Simulation summary

1. AgCuHgSnTe4 [I-4], (213) surface: r2SCAN specific surface energy 0.33 J m-2
2. cubic Ca2Sn (331) surface: r2SCAN+rVV10 specific surface energy 0.72 J m-2
3. LuCuO3 (111) surface [Pnma]: r2SCAN (remark: may be polar) specific surface energy 1.52 J m-2
4. Cd2SiTe4 (301) surface [I-42m]: r2SCAN specific surface energy 0.26 J m-2
5. Fe2Co2Al [I4/mmm], (114) surface: r2SCAN specific surface energy 2.71 J m-2
6. Zn2SnS4 (101) surface [I-42m]: r2SCAN specific surface energy 0.37 J m-2
7. AuScO2 (20-21) surface [P6_3/mmc]: r2SCAN (remark: may be polar) specific surface energy 1.09 J m-2
8. TlBaAg2Te4 (107) surface [I4mm]: r2SCAN specific surface energy 0.32 J m-2
9. W3Re (211) surface [Fm-3m]: r2SCAN specific surface energy 3.50 J m-2
10. Zr5CrSb2 (100) surface [I4/mcm]: r2SCAN specific surface energy 1.29 J m-2
11. CaZn2Al2 [I4/mmm], (112) surface: r2SCAN specific surface energy 1.02 J m-2
12. Ca4N2S (110) surface [I4_1/amd]: r2SCAN+rVV10 (remark: may be polar) specific surface energy 1.07 J m-2
13. CuGa7Si8O28 (010) surface [P1]: r2SCAN (remark: may be polar) specific surface energy 1.11 J m-2
14. Ba16Ag8Sc7AlO32 (111) surface [I4/mmm]: r2SCAN specific surface energy 0.89 J m-2
15. KHoTe2 (10-11) surface [R-3m]: r2SCAN+rVV10 specific surface energy 0.56 J m-2
16. YInO3 [P63cm], (21-30) surface: r2SCAN specific surface energy 1.18 J m-2
17. MnCoAl2 [I4/mmm], (100) surface: r2SCAN specific surface energy 1.94 J m-2
18. LaSbO4 [P21/c], (10-1) surface: r2SCAN+rVV10 specific surface energy 0.85 J m-2
19. La20Ag3AuS32 (312) surface [I-4]: r2SCAN specific surface energy 0.61 J m-2
20. LaPd2Ga (001) surface [Pnma]: r2SCAN specific surface energy 1.15 J m-2
21. AgZn2BO4 (120) surface [Pmn2_1]: r2SCAN+rVV10 specific surface energy 1.04 J m-2
22. Na3CaTbMo4O16 (1-10) surface [P-1]: r2SCAN specific surface energy 0.54 J m-2
23. Si(CN2)2 (111) surface [Pn-3m]: r2SCAN+rVV10 (remark: perhaps lowered by a distortion) specific surface energy 0.95 J m-2
24. TiW2Re (103) surface [Immm]: PBEsol specific surface energy 3.65 J m-2